Calculated properties

With PET-OMat-S (machine-learned potential), we obtain for BaLi2SiSTe3 (Cm) a Debye temperature ΘD from the average sound velocity of 180.1 K. Calculations on IrRhNi2 (I-4m2) with PBEsol yield a Debye temperature ΘD from the average sound velocity of 448.6 K. Calculations on Y4BSe3 (Cmmm) with r²SCAN yield a Debye temperature ΘD from the average sound velocity of 368.0 K. With MACE-MPA-0 (machine-learned potential), we obtain for Ru2Ni3Al3Si2 (Amm2) a Debye temperature ΘD from the average sound velocity of 498.6 K. Calculations on GaAlNiY (Cmc2_1) with MACE-MPA-0 (machine-learned potential) yield a Debye temperature ΘD from the average sound velocity of 363.8 K. Calculations on SnVO4 (Cmmm) with vdW-DF2 yield a Debye temperature ΘD from the average sound velocity of 613.2 K. With BEEF-vdW, we obtain for Zr4C3O (Cmmm) a Debye temperature ΘD from the average sound velocity of 669.5 K. Calculations on GaCoRhFe (F-43m) with PBEsol yield a Debye temperature ΘD from the average sound velocity of 383.8 K. Calculations on BiTa3K2Cs2O12 (Fmmm) with MACE-MPA-0 (machine-learned potential) yield a Debye temperature ΘD from the average sound velocity of 474.2 K. With PBEsol, we obtain for PtMoTi3 (Cmcm) a Debye temperature ΘD from the average sound velocity of 412.7 K. With PBEsol, we obtain for ZnRhSc2 (P4/mmm) a Debye temperature ΘD from the average sound velocity of 342.8 K. Calculations on NbYN2O (Pmc2_1) with PBEsol yield a Debye temperature ΘD from the average sound velocity of 483.9 K. With PBEsol, we obtain for Y2PdAuAl4 (Amm2) a Debye temperature ΘD from the average sound velocity of 387.7 K. Calculations on Pd2RbCs3Se4 (Cm) with HSE06 yield a Debye temperature ΘD from the average sound velocity of 156.2 K. With PBEsol, we obtain for ScCoTiSi2 (C2/m) a Debye temperature ΘD from the average sound velocity of 605.6 K. Calculations on Pd5S (P-1) with r²SCAN yield a Debye temperature ΘD from the average sound velocity of 254.7 K.